r2SCAN+rVV10 predicts that Sb/Ru(10-10) (single adatom) (remark: this method missed its lab check on barriers; the slab's magnetism may be an artefact) has an adatom migration barrier for hopping in the most favourable direction of 0.436 eV and a hopping diffusion barrier E_hop along the next-easiest direction after the easiest of 1.232 eV. r2SCAN+rVV10 predicts that one adsorbed Mn atom on a (111)-oriented Ag substrate compressed by 1.5% along both in-plane directions (remark: not checked against measurements) has an adatom migration barrier for hopping in the most favourable direction of 0.044 eV.